Simulation summary

With ωB97X-D3(BJ), we obtain for the reaction of ScCl2F with HF to form ScClF2 and HCl in the gas phase a Sc–Cl bond distance (reacting bond, first reactant) of 2.28 Å, a BO_Mayer(Sc–Cl) of the reacting bond in reactant 1 of 1.05, a Hirshfeld charge of Sc in the first reactant of 0.80 e, a length of the reacting H–F bond in the second reactant of 0.93 Å and a MBO of the reacting H–F bond in reactant 2 of 0.97.
Calculations on the pre-reaction complex of the gas-phase ligand exchange ScCl3 + GeH4 → ScHCl2 + GeH3Cl (S = 0) with ωB97X-D3(BJ) yield a Sc–Cl distance (bond broken in the reaction) of 2.29 Å, a Mayer bond order of the Sc–Cl bond broken in the reaction of 1.04, a Ge–H distance (bond broken in the reaction) of 1.57 Å, a Mayer bond order of the Ge–H bond broken in the reaction of 0.71, a scandium–hydrogen distance for the bond that the reaction forms of 2.09 Å and a scandium-hydrogen bond order from Mayer analysis for the bond that the reaction forms of 0.24.